DFT results

Calculations on AlCoNiCu (#47) with MACE-MPA-0 (machine-learned potential) yield a volume of 11.6 A^3/atom.
Calculations on Ba₂RhPdGa (#129) with HSE12 yield a theoretical energy band gap of 0.00 eV.
With HSE06, we obtain for Tl₅BiSe₄ (#12) a lattice parameter along the a axis of 19.04 Å, a unit-cell parameter b of 4.306 Å, a lattice parameter c of 8.663 Å, a density of 7.715 g/cc, a mean nearest-neighbour (NN) spacing of 2.992 Å and a ∠(a, c) of the conventional cell of 110.4 °.
With PBEsol, we obtain for Cd at the Al position in NbCo₄Al (#216) (1 out of 4) a mean density of states in a window of roughly ±0.4 eV centred on EF of 1.241 states/eV per atom, a cell spin magnetic moment of 0.001 μ_B and a largest single-site spin moment (m_max) of 0.000 μ_B.
Calculations on a neutral Ta vacancy in Ta₂Rh₃Ni₃ (#47) (calculated in a cell of 32 atoms) with PBEsol yield a mean density of states in a window of roughly ±0.4 eV centred on EF of 0.824 states/eV per atom, a spin polarization ratio near the Fermi energy of -6.80 % and a largest single-site spin moment (m_max) of 0.155 μ_B.
Calculations on Cd at the Sn position in Y₆CoSn₂ (#157) (1 out of 6) with r2SCAN yield a mean density of states in a window of roughly ±0.4 eV centred on EF of 1.049 states/eV per atom.
Calculations on a (110)-oriented surface of Pt₄NiAg (#123) (7.8-Å-thick slab) with HSE06 (remark: doubtful: it includes the strain energy of another functional's geometry) yield a surface formation energy of 1.74 J/m^2.
With AM05, we obtain for Lu at the La position in La₂Au₃GaAl₄ (#21) (1 out of 6) a mean density of states in a window of roughly ±0.4 eV centred on EF of 0.435 states/eV per atom.
With r2SCAN, we obtain for ordered CuIn₀.₇₅Al₀.₂₅O₂ (#12) a theoretical maximum bandgap in the neighbourhood of the Fermi energy of 0.858 eV and a theoretical HOMO-LUMO gap of 0.858 eV.
Calculations on La2ScPt3Si4 (P-4m2) with r2SCAN yield a lattice parameter along the a axis of 4.264 Å and a lattice parameter c of 10.58 Å.
With PBEsol, we obtain for Pt at the Rh position (next to 1 Au and 6 La) in La₆Rh₂CoAu (#146) (1 out of 8) a ΔE_sub of -0.69 eV.
Calculations on In substituting for W in a sheet of WMoS3Se (1 in 6) with PBEsol (remark: doubtful) yield a work function Φ of 5.55 eV.
Calculations on the (110) surface of TaWN2 (Cmc21) (12.2 Å film) with HSE06 yield a mean density of states in a window of roughly ±0.2 eV centred on EF of 0.263 states/eV per atom.
Calculations on a neutral Mn vacancy in Hf₂Mn₃Ge (#166) (24-atom simulation cell, with respect to the elemental phases) with HSE06 (remark: doubtful: it includes the strain energy of another functional's geometry) yield a ΔEf of 0.54 eV.
Calculations on Fe5Ga3 (Cmmm) with HISS (remark: doubtful: it relaxed to a cell whose proportions differ from the given one's by over 8%) yield a mean density of states in a window of roughly ±0.4 eV centred on EF of 0.248 states/eV per atom, a spin polarization ratio near the Fermi energy of -15.77 % and a largest single-site spin moment (m_max) of 3.175 μ_B.
With BLYP, we obtain for a (11-20)-oriented surface of Ga₄NP₂Sb (#156) (7.6-Å-thick slab) an electron affinity χ of 3.76 eV.
With PBEsol, we obtain for the (110) surface of MoMnFeGa (F-43m) (8.2 Å film) a surface formation energy of 2.51 J/m^2.
Calculations on VFe₅S₈ (#6) with PET-OMat-S (machine-learned potential) yield a Voigt–Reuss–Hill shear modulus of 30.65 GPa, a Hill Young's modulus EH of 77.05 GPa, an ω_max(Γ) of the simulation cell of 434.9 cm⁻¹, a polycrystalline Poisson's ratio ν (Hill average) of 0.257, an aggregate compressional wave velocity VP of 4.613 km s⁻¹ and a transverse sound velocity vt of the polycrystalline aggregate of 2.639 km s⁻¹.
Calculations on ZrCu2Sn (P63/mmc) with r²SCAN+SOC (remark: doubtful: it includes the strain energy of another functional's geometry) yield a ΔEf of -0.31 eV atom⁻¹.
With HSE06, we obtain for Zn at the Al position (next to 3 As and 1 P) in Al₂BPAs₂ (#156) (1 out of 8) a theoretical maximum bandgap in the neighbourhood of the Fermi energy of 0.913 eV and a theoretical HOMO-LUMO gap of 0.000 eV.
With HSE06, we obtain for Sr at the Rb position in ordered Rb₀.₅K₀.₅CaSb (#99) (1 out of 4) a theoretical maximum bandgap in the neighbourhood of the Fermi energy of 1.238 eV, a theoretical HOMO-LUMO gap of 0.099 eV, a cell spin magnetic moment of 0.999 μ_B and a largest single-site spin moment (m_max) of 0.034 μ_B.
With vdW-DF, we obtain for a neutral Ir vacancy (11-fold site) in Zr2Ir3In2 (R-3m) (28-atom cell) a mean density of states in a window of roughly ±0.4 eV centred on EF of 0.422 states/eV per atom.
With r2SCAN, we obtain for LiAg3ZrSe4 (P-43m) an effective mass of electrons of 0.30 m₀.
With HSEsol+SOC, we obtain for a (10-10)-oriented surface of YSc₂S₃ (#164) (9.6-Å-thick slab) (remark: doubtful: it includes the strain energy of another functional's geometry) a surface formation energy of 1.26 J/m^2.